the gas-phase dissociative electron attachment e⁻ + AlMe(CF3) → Al(CF3) + CH3⁻
functional: ωB97M-V//ωB97X-D3(BJ)
remark: not checked against measurements
minimum energy thermochemically required for the reaction at 0 K: 1.66 eV

hexagonal MoP [P-6m2], free-standing 1.75 nm thick (0001) film, 11 atomic layers, both faces Mo-terminated, with 5.5 N atoms/nm² adsorbed in an ordered layer on the top face, 300 K, current along [11-20]
functional: PBEsol + non-self-consistent spin-orbit coupling on rescaled r2SCAN geometries
remark: not checked against measurements
ballistic-limit G/W: 10.5 G₀/nm
area-normalized ballistic conductance: 0.466 ×10¹⁵ S/m²
(G_bal/A)/(G_bal/A)_bulk: 0.743
fraction of bulk conductivity at the same constant scattering time: 0.397
ballistic conductance normalised by that of the bare film for the same transport direction: 0.760

(Ca, V)-codoped w-AlN with Ca on 4.17% and V on 2.08% of cation sites, stress-free, one quasi-random Al45Ca2VN48 cell, single domain
functional: HSE06
remark: the same calculation in r2SCAN+rVV10 missed its lab check
piezo coefficient d33: 6.2 pm/V
piezo coefficient d31: -2.5 pm/V
piezo coefficient d15: -2.8 pm/V
effective piezoelectric coefficient d33,f of a clamped film along c: 4.52 pm/V

β-Si3N4 [P63/m], vacancy of Si, charge -3, spin 1/2, about Cs symmetry, nucleus: Si with 4 N at 1.65 to 1.78 Å, part of the defect, 1.65 Å from the atom with the most spin
functional: PBEsol on HSE06 geometries
spin density integrated over the atom's Voronoi cell: 0.008 electrons

unsupported 6-cation-layer ZrO2 (001) slab cleaved from the monoclinic P21/c phase, with 1 × (O added as a peroxide) on each face per 27 Å² cell
functional: r2SCAN+rVV10
remark: not checked against measurements
average cation Bader charge in cation layer 1 from the surface (averaged over both surfaces): 2.62 e
average cation Bader charge in cation layer 2 from the surface (averaged over both surfaces): 2.67 e
average cation Bader charge in cation layer 3 from the surface (averaged over both surfaces): 2.67 e

gas-phase dissociative ionization e⁻ + W(CO)5(NCMe) → W(CO)4(NCMe) + CO⁺ + 2 e⁻, NCMe: acetonitrile
functional: PBE0-D3(BJ)//ωB97X-D3(BJ)
remark: not checked against measurements
minimum energy thermochemically required for the reaction at 0 K: 15.90 eV

methylated amorphous SiO2 as a model for SiOCH, with 2.8 Si–CH3 nm⁻² and 1.4 OH nm⁻², bis(ethylcyclopentadienyl)ruthenium adsorbed on a full inhibitor layer of HCOOH (bound by HCOOH + OH* → CHO2* + H2O; 1.4 per nm²), less one molecule per cell,, 1.45 nm² cell
functional: r2SCAN+rVV10
remark: one patch of a glass that a learned potential made; the slab may have a lower form
shortest distance from the molecule's H to the surface's O: 2.50 Å
z(Ru, precursor) − z(top heavy atom, undisturbed layer): 2.4 Å
Bader net charge of the adsorbate: 0.01 e

CHOH* → CH* + OH* on Al/Sc-terminated Al3Sc(111)
functional: r2SCAN+rVV10//rev-vdW-DF2
remark: not checked against measurements
surface reaction energy ΔE, each adsorbate in its own cell: -1.54 eV

a single Ni adatom on bare InP(110), including any reaction with the surface
functional: rev-vdW-DF2
remark: the same calculation in r2SCAN+rVV10 missed its lab check; an atom lies within the surface; it reacts with the surface, and a lower structure may well be missing; the program warned about an electronic state
Eb = E_slab + E_atom − E_slab+atom: 3.90 eV

an O vacancy near the interface of amorphous ZrO2 on amorphous Al2O3, 0.1 Å into the amorphous Al2O3 from interface 1, total charge +1, reaction: H in the O vacancy → the vacancy + H on a nearby anion
functional: HSE06 + transition-state theory with a kT/h prefactor
remark: one path at one site in one model; an end point may not be fully relaxed; not checked against measurements
log10 of the ZPE-corrected reverse rate constant in s⁻¹ at 125 °C: 6.7
log10 of the ZPE-corrected reverse rate constant in s⁻¹ at 400 °C: 9.5

surface dissociation step Al(CH3)2F* + * → Al(CH3)2* + F* on Al/Co-terminated CoAl(110)
functional: rev-vdW-DF2
remark: this method missed its lab check
transition-state energy relative to the adsorbed reactant: 0.50 eV
apparent activation energy relative to the gas-phase reactant: -0.75 eV

single W atom on free-standing graphene with a C monovacancy whose 3 edge atoms are substituted by N
functional: RPBE on r2SCAN+rVV10 geometries
remark: the same calculation in r2SCAN+rVV10 missed its lab check
penetration transition-state energy vs. free atom: -2.28 eV
energy change from an adatom on the pristine sheet to the transition state for crossing the sheet: -2.22 eV

aqueous-phase conversion of [TeF6(OH)]⁻ to [TeOF6]²⁻ with release of H⁺
functional: LC-ωPBE-D3(BJ)/SMD//B3LYP-D4 with no outer waters and a literature proton hydration energy
remark: the same calculation in ωB97M-V/SMD missed its lab check; the method's mean absolute error on like measurements is 4.1 log units
pK_a at 25 °C: 4.6

surface dissociation step CH3NH* + * → CH3N* + H* on Al/Ni-terminated NiAl(110)
functional: harmonic transition-state theory on rev-vdW-DF2
remark: this method missed its lab check on barriers
decadic logarithm of the forward rate coefficient in s⁻¹ at 200 °C: 6.6
decadic logarithm of the forward rate coefficient in s⁻¹ at 300 °C: 7.8
decadic logarithm of the forward rate coefficient in s⁻¹ at 400 °C: 8.7
log10 of the site-normalized backward rate constant in s⁻¹ at unit coverages, 300 °C: 4.3

bare rhenium (0001) facet, etch step CH3Cl(g) → CH3 (on 3 Re) + Cl (on 3 Re) (CH3Cl breaking its C-Cl bond), 1.05 nm² cell
functional: rev-vdW-DF2//r2SCAN+rVV10
remark: not checked against measurements
reaction energy from the separated reactants to the product: -2.66 eV

3C-SiC [F-43m], Mg on Si's site, in its lowest form at each charge
functional: DD-r2SCAN
remark: not checked against measurements
relaxation volume in charge state -2 with the Fermi level at the valence band maximum: 8.2 Å³
Ω_rel for q = -2 with EF at the conduction-band minimum: 8.8 Å³
formation energy shift per percent of tensile biaxial (001) strain, q = -2, at EF = EV: -162 meV/%
strain coefficient of the formation energy for uniaxial stress along [110], tension positive, charge state q = -2, EF = VBM: -86 meV/%

N on O's site in amorphous Ga2O3, at an O site originally bonded to Ga at 1.82 Å, Ga at 1.91 Å, Ga at 1.95 Å
functional: DD-PBE0
remark: a learned potential made the glass; not checked against measurements, and a related check on crystals missed; a single hole may be bound too weakly; one site in one model
transition level ε(+1/0) measured down from the CBM: 2.19 eV
transition level ε(0/-1) measured down from the CBM: 1.76 eV
transition level ε(+1/0) measured from the VBM: 2.78 eV
transition level ε(0/-1) measured from the VBM: 3.21 eV

pristine molybdenum (110) substrate, C atom (bonded to H and 2 C, and to 2 Mo of the surface; one of 2 alike) of intact adsorbed Mo(C6H6)2, coverage 0.89 per nm²
functional: r2SCAN ΔSCF on r2SCAN+rVV10 geometries
remark: its lab check passed, but had no case like this; partly dissociated, with a bond stretched by over 18%; at best metastable, as a reacted form is lower
Fermi-referenced C 1s XPS binding energy calibrated to a single measured peak: 284.19 eV

MgSiO3 (amorphous), reaction Si-O + H2O → Si-OH + H-O of one molecule with one Si-O bond, at the bond with the lowest transition state found
functional: r2SCAN+rVV10
remark: barely checked against measurements; a learned potential made the glass; probably about 0.2 eV too low, to judge by coupled cluster on molecules; the search is unsure in glasses with a metal; the attacked bond doesn't fully break; includes the molecule's move from another atom, where it may react more easily
ETS − E(lowest state of the molecule beside the bond): 0.49 eV

wurtzite-type AlN with lanthanum substituted on 8.33% of the cation sites, (0001) film at -1% biaxial strain, one quasi-random Al44La4N48 cell
functional: PBEsol
remark: the same calculation in r2SCAN+rVV10 missed its lab check
basal-plane high-frequency permittivity ε∞,11, 3 ∥ c: 5.09
high-frequency dielectric constant parallel to the c axis: 5.29

HfO2 on SiO2 (both amorphous), Hf atom (bonded to 5 O at 1.94 to 2.19 Å and 1 F at 2.33 Å; bonded to the added F; 1.4 Å into the amorphous HfO2 from the interface) at an O vacancy with added F (charge +1; 0.1 Å into the amorphous HfO2 from the interface) in a stack
functional: r2SCAN ΔSCF on HSE06 geometries
remark: atoms' shifts narrowly missed their lab check; one small model of the interface; the frozen core made Hf's shifts 21% too large in test molecules
defect-induced shift in the Hf 4f binding energy of the same atom: 0.51 eV

hydrolysis of the Ga–P bond in the GaP cluster model Ga(OH)2(H2O)-PH2 by H2O in aqueous solution, 6 further explicit waters, in pure water, hydrolysis
functional: PBE0-D3(BJ)/SMD//B3LYP-D4
remark: this method missed its lab check; in ωB97M-V/SMD it lies below a neighboring minimum, so is no barrier from that side; includes the metal's uptake of water; the metal may hold too few waters
relative free energy of TS2 at 25 °C (Ga-P cleavage, separated reactants taken as zero): 6.5 kJ/mol

gas-phase dissociation MoCl2(PMe3)⁻ → MoCl2⁻ + PMe3
functional: ωB97M-V//ωB97X-D3(BJ)
remark: not checked against measurements; a ground state's spin is unsure
dissociation energy D_0: 0.30 eV

hydrogen-terminated Si(001)-2×1 surface, reaction H* + H* → H2(g) (recombinative desorption) at the two atoms of one dimer (Si-H and Ge-H), 2.36 nm² cell
functional: ωB97M-V//r2SCAN+rVV10 with a CCSD(T) cluster correction
remark: r2SCAN+rVV10 missed its lab check on barriers; a higher saddle may lie on the way; other bonds change too; the surface rearranged as it relaxed
activation barrier: 2.54 eV
reverse barrier from the adsorbed products: 0.68 eV

beta-brass (CuZn)
functional: RPBE + Boltzmann transport
remark: the same calculation in r2SCAN missed its lab check
carrier mean free path of the electrons at 295 K, as the ρλ product over the electron-phonon resistivity: 14.9 nm
current-weighted electron mean free path at 295 K: 15.7 nm

In-Zn-O in the amorphous phase (In:Zn at. ratio 1:1), Zn atom (with a share of the trapped electrons; neighbours O at 1.96, 2.07 and 2.09 Å; nearest metal In at 2.61 Å; 3.09 Å from the defect) at interstitial H (charge -1; as a hydroxyl; nearest metals In at 2.7 Å, In at 2.7 Å, In at 2.9 Å, In at 3.1 Å and Zn at 3.1 Å)
functional: HSE06 on r2SCAN geometries
remark: such values missed their lab check; a learned potential made the glass; it may ionize in a larger cell; metals trap two of the electrons, and in HSE06 such forms are almost never as stable as charge +1; includes a lasting rearrangement of the glass
C_Q (e²qQ/h) of ⁶⁷Zn: -16.6 MHz
ηQ: 0.78

dissociation of adsorbed TiI2 into adsorbed TiI and an adsorbed I atom on Al-terminated γ-TiAl(110)
functional: rev-vdW-DF2
remark: this method missed its lab check
transition-state energy relative to the adsorbed reactant: 0.72 eV

gaseous InH2(tBu), name: (tert-butyl)dihydridoindium
functional: ωB97X-D3(BJ)
E_ZPE: 3.605 eV

free pair of neutral vanadium and antimony atoms, lowest electronic state found, relative to the separate atoms
functional: scalar-relativistic MP2
remark: not checked against measurements
V(r = 2 Å): 0.797 eV
V(r = 2.2 Å): -0.850 eV

zinc blende AlN with Zn on 25% of the cation sites and W on 8.33% of the cation sites, stress-free, one quasi-random Al32Zn12W4N48 cell
functional: r2SCAN+rVV10
V per cation: 22.07 Å³

pristine ruthenium (0001) substrate, C atom (in CH3Al; bonded to 3 H and Al) of reacted AlMe3 (split into CH3Al (on Ru) and 2 × CH3 (on Ru)), coverage 0.99 per nm²
functional: r2SCAN on r2SCAN+rVV10 geometries
remark: other products may be lower
ground-state partial charge on C from Bader analysis: -0.78 e
atoms-in-molecules (AIM) charge on C with the core vacancy present and its charge counted: -1.36 e
ΔN_Bader of the adsorbate (core-hole state minus ground state, overestimates charge transfer): 0.82

C on O's site in a stack of amorphous SiO2 between Mo(110) electrodes with 1.8 more O per nm², 1.4 Å from the electrode's outer plane at interface 1, at a site bonded to 2 Mo + 1 Si, 8.9×10¹³ per cm²
functional: LAK
remark: one site in one model
change in the electrode's Bader electron count caused by the defect: -0.44
carbon Bader charge: -1.94 e